Computed values

| formula | system | functional | remark | result |
|---|---|---|---|---|
| amorphous oxide of In and Zn in the atomic ratio 1:3 | Zn atom (bonded to 4 O; 2.41 Å from the defect) at an O vacancy (charge +2; the missing O was bonded to 2 In and 2 Zn; nearest metals Zn at 2.3 Å, Zn at 2.4 Å, In at 2.5 Å, In at 2.6 Å and Zn at 2.9 Å) | LAK on r2SCAN geometries | such values missed their lab check; a learned potential made the glass | quadrupole coupling C_Q of ⁶⁷Zn 37.4 MHz |
| amorphous oxide of Ga and Zn in the atomic ratio 1:2 | Zn atom (neighbours O at 1.96, 1.97, 2.02 and 2.06 Å; nearest metal Zn at 2.86 Å; 3.05 Å from the defect) at interstitial H (charge +1; as a hydroxyl; nearest metals Zn at 2.3 Å, Zn at 2.4 Å, Ga at 2.6 Å, Zn at 2.7 Å and Zn at 3.1 Å) | HSE06 on r2SCAN geometries | such values missed their lab check; a learned potential made the glass; includes a lasting rearrangement of the glass | quadrupole coupling C_Q of ⁶⁷Zn -16.4 MHz; field-gradient asymmetry η 0.62 |
| amorphous oxide of Ga and Zn in the atomic ratio 1:5 | Zn atom (bonded to 4 O at 1.91 to 2.05 Å), defect-free quenched configuration #7 | HSE06 on r2SCAN geometries | such values missed their lab check; a learned potential made the glass | quadrupole coupling C_Q of ⁶⁷Zn 22.6 MHz |
| amorphous In-Ga-Zn oxide (In:Ga:Zn = 1:3:6) | Zn atom (bonded to 4 O; 3.48 Å from the defect) at an O vacancy (charge +2; the missing O was bonded to 1 In, 1 Ga and 2 Zn; nearest metals Ga at 2.2 Å, Zn at 2.2 Å, Zn at 2.3 Å, In at 2.5 Å and Zn at 2.9 Å) | LAK on r2SCAN geometries | such values missed their lab check; a learned potential made the glass | quadrupole coupling C_Q of ⁶⁷Zn 25.0 MHz |